Computed values

r²SCAN+rVV10 gives a 0°-twist heterobilayer with MgBr2 above GaSe shifted laterally from AbbA BcA to AbbA CaB stacking (stacking order: bottom → top, anions: uppercase, in-plane lattices: strained to match) (remark: not checked against measurements) a unit-cell parameter of 3.774 Å, an in-plane biaxial strain of the GaSe layer of 0.61 %, an in-plane biaxial strain of the MgBr2 layer of -1.23 %, a change in the potential step ΔV = V(vacuum above) − V(vacuum below) of 5.8 mV, a switchable 2D sheet polarization (half the size of the change in dipole per area normal to the plane) of 0.026 pC/m and an interlayer binding energy (in AbbA BcA stacking) of 12.73 meV/Å².

r²SCAN+rVV10 predicts that single-layer Al2O3 with an α-In2Se3-type structure (relaxed from a polar starting structure with the fourfold-coordinated metal at the bottom and the sixfold-coordinated one on top) (remark: another form is lower than the polar one) has a unit-cell parameter of 2.916 Å.

r²SCAN+rVV10 gives a bilayer of GaSe-type GaInS2 (S-Ga-In-S from the bottom) on GaSe sliding from AbbA BccB to AbbA CaaC stacking (stacking order: bottom → top, anions: uppercase, in-plane lattices: strained to match) (remark: not checked against measurements) a unit-cell parameter of 3.731 Å, an in-plane biaxial strain of the GaSe layer of -0.54 %, a biaxial strain of the GaSe-type GaInS2 (S-Ga-In-S from the bottom) layer of 0.57 %, a magnitude of the electrostatic potential step across a lone GaSe-type GaInS2 layer on this lattice of 0.378 V, a change in the potential step ΔV = V(vacuum above) − V(vacuum below) of 16.7 mV and a switchable 2D sheet polarization (half the size of the change in dipole per area normal to the plane) of 0.074 pC/m.

DFT (PBEsol) gives AlGaTe3 monolayer, α-In2Se3 structure, tellurium-aluminum-tellurium-gallium-tellurium from the bottom (relaxed from a polar starting structure with the fourfold-coordinated metal at the bottom and the sixfold-coordinated one on top) (remark: not checked against measurements; the polar form is unstable; another form is lower than the polar one) a unit-cell parameter of 4.075 Å.

r²SCAN+rVV10 predicts that the antiparallel CdCl2 (top)/HfSe2 (bottom) bilayer during a lateral shift from AbC AcB to AbC BaC stacking (stacking order: bottom → top, anions: uppercase, in-plane lattices: strained to match) (remark: not checked against measurements) has a unit-cell parameter of 3.769 Å, an in-plane biaxial strain of the HfSe2 layer of 0.54 %, an in-plane biaxial strain of the CdCl2 layer of -1.15 %, a change in the potential step ΔV = V(vacuum above) − V(vacuum below) of -14.0 mV, a switchable 2D sheet polarization (half the size of the change in dipole per area normal to the plane) of 0.062 pC/m and an interlayer adhesion energy in AbC AcB stacking of 13.84 meV Å⁻².

DFT-LDA gives 5-layer MoSe2 in AbA BcB CaC BcB AbA stacking (site letters run upward through the stack, cations lowercase and anions uppercase) (remark: not checked against measurements) an a (constrained to the monolayer lattice constant aML) of 3.244 Å, a ΔV (top vacuum − bottom vacuum) of 0.0 mV and an out-of-plane dipole moment per unit area P_2D (positive upward) of 0.000 pC/m.

rev-vdW-DF2 predicts that PtSSe over SnS2 (Se, Pt and S planes from the bottom up) under AbC AcB-to-AbC BaC sliding (stacking order: bottom → top, anions: uppercase, in-plane lattices: strained to match) (remark: not checked against measurements) has a unit-cell parameter of 3.651 Å, a change in the potential step ΔV = V(vacuum above) − V(vacuum below) of -215.3 mV and a switchable 2D sheet polarization (half the size of the change in dipole per area normal to the plane) of 0.953 pC/m.

DFT-LDA predicts that an antiparallel bilayer of Sb2Te3 sliding from AbCaB CbAcB to AbCaB AcBaC stacking (site letters run upward through the stack, cations lowercase and anions uppercase) (remark: not checked against measurements) has an a (constrained to the monolayer lattice constant aML) of 4.208 Å, a change in the potential step ΔV = V(vacuum above) − V(vacuum below) of -123.2 mV, a switchable 2D sheet polarization (half the size of the change in dipole per area normal to the plane) of 0.545 pC/m, an E_barrier for interlayer sliding of 43.11 meV per unit cell, a barrier height per unit area along the sliding path of 2.811 meV Å⁻² and a max. interlayer shear stress of 594 MPa.

DFT (PBEsol) gives α-In2Se3-type In2Se2Te QL, atomic order Se-In-Te-In-Se (bottom first) (relaxed from a polar starting structure with the fourfold-coordinated metal at the bottom and the sixfold-coordinated one on top) (remark: not checked against measurements; another form is lower than the polar one) a unit-cell parameter of 4.094 Å.

DFT-LDA gives an antiparallel bilayer of H-WTe2 on ZrS2 sliding from AbC AcA to AbC BaB stacking (sites lettered from the bottom, anions in capitals, strained to a common lattice) (remark: not checked against measurements) a unit-cell parameter of 3.534 Å.